Simulation summary

Zn6S3Se2Te (P3m1), neutral Zn vacancy (site 6 of 6), 36-atom cell
functional: DFT (r2SCAN)
mean outward displacement of first-shell atoms from the defect site: 0.000 Å
largest atomic shift in the host crystal: 0.184 Å

K4Ta3NbO12 (Im-3m), neutral vacant potassium site, simulation box of 40 atoms
functional: DFT (r2SCAN)
mean outward displacement of first-shell atoms from the defect site: 0.026 Å
largest atomic shift in the host crystal: 0.137 Å

Mo4SSe5Te2 (P1), neutral vacant selenium site (site 3 of 5), simulation box of 24 atoms
functional: r2SCAN+rVV10
mean outward displacement of first-shell atoms from the defect site: -0.038 Å
largest atomic shift in the host crystal: 0.050 Å

LiSrP (P4/nmm), neutral vacant strontium site, simulation box of 24 atoms
functional: DFT (r2SCAN)
mean outward displacement of first-shell atoms from the defect site: -0.072 Å
largest atomic shift in the host crystal: 0.297 Å

Hf7TaC6N2 (Cm), neutral C vacancy (site 4 of 6), 48-atom cell
functional: DFT (r2SCAN)
mean outward displacement of first-shell atoms from the defect site: 0.119 Å
largest atomic shift in the host crystal: 0.161 Å

Ba2CdSe2F2 (P-4m2), neutral vacant barium site, simulation box of 28 atoms
functional: DFT (r2SCAN)
mean outward displacement of first-shell atoms from the defect site: 0.282 Å
largest atomic shift in the host crystal: 0.288 Å

Ga3Al2P2Sb3 (Cm), neutral Ga-on-Al antisite (next to 3 P and 1 Sb), 30-atom cell
functional: DFT (r2SCAN)
mean outward displacement of first-shell atoms from the defect site: 0.002 Å
largest atomic shift in the host crystal: 0.008 Å

Sr3ScTa2O9 (P-3m1), neutral antisite scandium on the strontium sublattice (site 1 of 2), simulation box of 30 atoms
functional: DFT (r2SCAN)
mean outward displacement of first-shell atoms from the defect site: -0.030 Å
largest atomic shift in the host crystal: 0.061 Å

NaLiTa2S4 (P-3m1), neutral antisite lithium on the sodium sublattice, simulation box of 72 atoms
functional: DFT (r2SCAN)
mean outward displacement of first-shell atoms from the defect site: -0.036 Å
largest atomic shift in the host crystal: 0.037 Å

FeCoSn4 (I422), neutral antisite tin on the iron sublattice, simulation box of 24 atoms
functional: DFT (r2SCAN)
mean outward displacement of first-shell atoms from the defect site: 0.137 Å
largest atomic shift in the host crystal: 0.176 Å

Sc4InBiO (P21/m), neutral vacant scandium site (site 3 of 3), simulation box of 28 atoms
functional: DFT (r2SCAN)
mean outward displacement of first-shell atoms from the defect site: 0.074 Å
largest atomic shift in the host crystal: 0.273 Å

Rb2PbTe2 (Ibam), neutral Te vacancy, 30-atom cell
functional: DFT (r2SCAN)
mean outward displacement of first-shell atoms from the defect site: 0.187 Å
largest atomic shift in the host crystal: 0.832 Å

ordered ZnS0.25Se0.75 (P3m1), neutral vacant selenium site (site 2 of 3), simulation box of 32 atoms
functional: hybrid DFT (HSE06)
mean outward displacement of first-shell atoms from the defect site: -0.232 Å
largest atomic shift in the host crystal: 0.641 Å

Fe3PtPd2 (Cmmm), neutral antisite palladium on the iron sublattice (next to 4 Fe, 6 Pd and 2 Pt), simulation box of 36 atoms
functional: DFT (PBEsol)
mean outward displacement of first-shell atoms from the defect site: 0.029 Å
largest atomic shift in the host crystal: 0.064 Å

TiPd6In (P4/mmm), neutral antisite indium on the titanium sublattice, simulation box of 32 atoms
functional: DFT (r2SCAN)
mean outward displacement of first-shell atoms from the defect site: 0.051 Å
largest atomic shift in the host crystal: 0.054 Å

IrNiSe4 (C2/m), neutral vacant selenium site (next to 2 Ir and 1 Ni), simulation box of 36 atoms
functional: r2SCAN+D3(BJ)
mean outward displacement of first-shell atoms from the defect site: 0.039 Å
largest atomic shift in the host crystal: 0.098 Å

Cd3ZnSn2O8 (Pm), neutral O vacancy (site 3 of 8), 28-atom cell
functional: DFT (r2SCAN)
mean outward displacement of first-shell atoms from the defect site: -0.067 Å
largest atomic shift in the host crystal: 0.129 Å

Ru6CoCuAl8 (P4/mmm), neutral antisite cobalt on the ruthenium sublattice (site 3 of 4), simulation box of 32 atoms
functional: DFT (r2SCAN)
mean outward displacement of first-shell atoms from the defect site: -0.020 Å
largest atomic shift in the host crystal: 0.046 Å

Y8Si3Te3Se (R-3m), neutral vacant tellurium site, simulation box of 30 atoms
functional: DFT (r2SCAN)
mean outward displacement of first-shell atoms from the defect site: -0.052 Å
largest atomic shift in the host crystal: 0.075 Å

YCoAl5 (P4/mmm), neutral antisite aluminum on the cobalt sublattice, simulation box of 28 atoms
functional: DFT (r2SCAN)
mean outward displacement of first-shell atoms from the defect site: 0.135 Å
largest atomic shift in the host crystal: 0.136 Å

pyrochlore Nd2Pt2O7, neutral vacant oxygen site (next to 4 Nd), simulation box of 44 atoms
functional: DFT (PBEsol)
mean outward displacement of first-shell atoms from the defect site: 0.002 Å
largest atomic shift in the host crystal: 0.079 Å

Fe14ZnGe (Cmmm), neutral vacant iron site (site 5 of 6), simulation box of 32 atoms
functional: DFT (r2SCAN)
mean outward displacement of first-shell atoms from the defect site: -0.099 Å
largest atomic shift in the host crystal: 0.104 Å

BaPb2S3 (P-3m1), neutral antisite lead on the sulfur sublattice (next to 6 Pb), simulation box of 24 atoms
functional: DFT (r2SCAN)
mean outward displacement of first-shell atoms from the defect site: 0.108 Å
largest atomic shift in the host crystal: 0.115 Å

RhCo2Ni3Al6 (Amm2), neutral antisite aluminum on the nickel sublattice (site 2 of 3), simulation box of 24 atoms
functional: DFT (r2SCAN)
mean outward displacement of first-shell atoms from the defect site: 0.095 Å
largest atomic shift in the host crystal: 0.114 Å